DFT results

Q: What does LAK on r2SCAN geometries give for an O atom (bonded to 3 Ga and 1 Zn; 3.83 Å from the defect) at interstitial H (charge +1; as a hydroxyl; nearest metals Ga at 2.5 Å, Ga at 2.6 Å, Ga at 3.1 Å, Ga at 3.4 Å and Ga at 3.5 Å) in a-Ga-Zn-O (cation ratio Ga:Zn = 5:1) (remark: such values missed their lab check; a learned potential made the glass)?
A: The C_Q(¹⁷O) is 3.57 MHz.

Q: What does LAK on r2SCAN geometries give for an O atom (bonded to 2 In and 2 Ga; 3.69 Å from the defect) at an O vacancy (charge +2; the missing O was bonded to 1 In and 2 Ga; nearest metals Ga at 2.1 Å, In at 2.1 Å, Ga at 2.2 Å, Ga at 2.6 Å and Ga at 3.4 Å) in a-In-Ga-O (cation ratio In:Ga = 1:2) (remark: such values missed their lab check; a learned potential made the glass; the sign means little, as η is near 1)?
A: The C_Q(¹⁷O) is -1.48 MHz.

Q: What does r²SCAN give for an O atom (bonded to 3 In; 2.97 Å from the defect) at an O vacancy (charge +2; the missing O was bonded to 3 In and 1 Zn; nearest metals In at 2.1 Å, In at 2.4 Å, In at 2.7 Å, Zn at 2.8 Å and Zn at 3.4 Å) in In-Ga-Zn oxide (amorphous, 2:1:3 metal atomic ratio) (remark: such values missed their lab check; a learned potential made the glass; includes a lasting rearrangement of the glass)?
A: The C_Q(¹⁷O) is 4.71 MHz and the EFG asymmetry parameter η is 0.05.

Q: What does LAK on r2SCAN geometries give for an O atom (bonded to 3 In; 3.30 Å from the defect) at an O vacancy with one H 2.5 Å away (charge -1; as H on metal; the missing O was bonded to 1 In and 2 Zn; the metals nearest to the vacant site are Zn at 1.2 Å, In at 1.9 Å, Zn at 2.8 Å, Ga at 3.1 Å and Ga at 3.4 Å) in amorphous InGaZnO₄ with a low mass density of 5.24 g cm⁻³ (remark: such values missed their lab check; a learned potential made the glass; metals trap two of the electrons, and in HSE06 such forms are almost never as stable as charge +1)?
A: The C_Q(¹⁷O) is 4.40 MHz.

Q: What does r²SCAN give for an O atom (neighbours Zn at 1.91 Å (which has 4 O), Zn at 1.96 Å (3 O), Zn at 2.00 Å (4 O), Zn at 2.14 Å (4 O); 2.91 Å from the defect) at an O vacancy (charge +2; the missing O was bonded to 3 Zn; nearest metals Zn at 1.8 Å, Zn at 1.9 Å, Ga at 3.0 Å, Ga at 3.1 Å and Ga at 3.2 Å) in a-Ga-Zn-O (cation ratio Ga:Zn = 1:2) (remark: such values missed their lab check; a learned potential made the glass; includes a lasting rearrangement of the glass)?
A: The C_Q(¹⁷O) is -3.44 MHz and the EFG asymmetry parameter η is 0.71.

Q: What does r²SCAN give for an O atom (bonded to 2 Ga and 1 Zn; 3.65 Å from the defect) at an O vacancy holding two H (charge 0; as two H on metals; the missing O was bonded to 2 In and 1 Ga; nearest metals Ga at 1.8 Å, In at 2.1 Å, In at 2.5 Å, Ga at 3.0 Å and Zn at 3.0 Å) in In-Ga-Zn oxide (amorphous, 2:3:1 metal atomic ratio) (remark: such values missed their lab check; a learned potential made the glass)?
A: The C_Q(¹⁷O) is 3.78 MHz and the EFG asymmetry parameter η is 0.80.

Q: What does r²SCAN give for an O atom (bonded to 3 In; 3.74 Å from the defect) at interstitial H (charge +1; as a hydroxyl; nearest metals Zn at 2.5 Å, In at 2.8 Å, In at 2.9 Å, In at 3.0 Å and In at 3.0 Å) in In-Ga-Zn oxide (amorphous, 10:1:1 metal atomic ratio) (remark: such values missed their lab check; a learned potential made the glass; the structure isn't a minimum in HSE06; includes a lasting rearrangement of the glass)?
A: The C_Q(¹⁷O) is 5.67 MHz and the EFG asymmetry parameter η is 0.62.

Q: What does LAK on r2SCAN geometries give for an O atom (bonded to 1 Ga and 2 Zn; 2.81 Å from the defect) at an O vacancy holding one H (charge +1; as H on metal; the missing O was bonded to 4 Zn; nearest metals Zn at 1.8 Å, Zn at 1.9 Å, Zn at 2.6 Å, Zn at 2.7 Å and Zn at 3.1 Å) in amorphous Ga-Zn oxide (Ga:Zn = 1:5) (remark: such values missed their lab check; a learned potential made the glass)?
A: The C_Q(¹⁷O) is 3.25 MHz.

Q: What does LAK on r2SCAN geometries give for an O atom (bonded to 4 Zn; 3.10 Å from the defect) at an O vacancy (charge 0; the missing O was bonded to 4 Zn; nearest metals Zn at 1.6 Å, Zn at 1.7 Å, Zn at 1.8 Å, Zn at 2.5 Å and In at 3.0 Å) in a-In-Zn-O (cation ratio In:Zn = 1:5) (remark: such values missed their lab check; a learned potential made the glass; it may ionize in a larger cell)?
A: The C_Q(¹⁷O) is 3.44 MHz.

Task: estimate the LAK on r2SCAN geometries result for an O atom (bonded to 1 In, 1 Ga and 1 Zn; 3.34 Å from the defect) at interstitial H (charge -1; as a hydroxyl; nearest metals Zn at 2.4 Å, Zn at 2.4 Å, Ga at 2.6 Å, In at 2.7 Å and Ga at 3.0 Å) in In-Ga-Zn oxide (amorphous, 1:3:6 metal atomic ratio) (remark: such values missed their lab check; a learned potential made the glass; metals trap two of the electrons, and in HSE06 such forms are almost never as stable as charge +1; includes a lasting rearrangement of the glass).
Answer: C_Q(¹⁷O) 4.15 MHz

Task: estimate the r²SCAN result for an O atom (neighbours In at 2.05 Å (which has 5 O), In at 2.09 Å (5 O), In at 2.19 Å (5 O); 2.44 Å from the defect) at interstitial H (charge -1; as H on metal; nearest metals In at 1.8 Å, In at 1.9 Å, In at 2.9 Å, In at 3.2 Å and In at 3.3 Å) in a-In-Ga-O (cation ratio In:Ga = 3:1) (remark: such values missed their lab check; a learned potential made the glass; usually not the lowest form at this charge).
Answer: C_Q(¹⁷O) 4.86 MHz and EFG asymmetry parameter η 0.77

Task: estimate the r²SCAN result for an O atom (bonded to 3 In and 1 Ga at 1.83 to 2.29 Å) in In-Ga-Zn oxide (amorphous, 3:1:1 metal atomic ratio) (quenched, defect-free, sample ID 8) (remark: such values missed their lab check; a learned potential made the glass).
Answer: C_Q(¹⁷O) 2.27 MHz and EFG asymmetry parameter η 0.68

Q: What does HSE06 on r2SCAN geometries give for an O atom (bonded to 3 Ga at 1.82 to 1.99 Å) in a-In-Ga-O (cation ratio In:Ga = 1:5) (quenched, defect-free, sample ID 8) (remark: such values missed their lab check; a learned potential made the glass)?
A: The C_Q(¹⁷O) is 5.18 MHz.

Task: estimate the LAK on r2SCAN geometries result for an O atom (bonded to 3 Ga; 3.90 Å from the defect) at interstitial H (charge -1; as H on metal; nearest metals Ga at 1.5 Å, Ga at 2.2 Å, Ga at 2.7 Å, Ga at 2.8 Å and Ga at 2.9 Å) in non-crystalline Ga₂O₃ (remark: such values missed their lab check; a learned potential made the glass; usually not the lowest form at this charge).
Answer: C_Q(¹⁷O) 3.06 MHz

Task: estimate the LAK on r2SCAN geometries result for an O atom (bonded to 3 In and 1 Zn; 3.21 Å from the defect) at interstitial H (charge -1; as H on metal; nearest metals Zn at 1.6 Å, Zn at 2.2 Å, Zn at 2.7 Å, In at 2.8 Å and Zn at 3.0 Å) in a-In-Zn-O (cation ratio In:Zn = 2:1) (remark: such values missed their lab check; a learned potential made the glass; usually not the lowest form at this charge; includes a lasting rearrangement of the glass).
Answer: C_Q(¹⁷O) -1.44 MHz

Q: What does HSE06 on r2SCAN geometries give for an O atom (bonded to 4 In; 2.41 Å from the defect) at an O vacancy holding one H (charge +1; as H on metal; the missing O was bonded to 4 In; nearest metals In at 2.0 Å, In at 2.3 Å, In at 2.4 Å, In at 2.5 Å and In at 3.3 Å) in a-In-Ga-O (cation ratio In:Ga = 2:1) (remark: such values missed their lab check; a learned potential made the glass; includes a lasting rearrangement of the glass)?
A: The C_Q(¹⁷O) is 2.31 MHz.